At the r2SCAN meta-GGA level, diplatinum silicide (P6$_{3}$/mmc) shows a DOS near E$_{F}$ (about ±0.2 eV) of 0.355 states/eV per atom.
At the PW91 level, FeCuCdAl (P4mm) (at a pressure of 8 GPa) shows a DOS near E$_{F}$ (about ±0.2 eV) of 0.595 states/eV per atom, an average electron speed at the Fermi level of 3.292 10⁵ m/s, a spin polarization near E$_{F}$ of -44.01 % and a largest single-site spin moment (m$_{max}$) of 2.095 μ_B.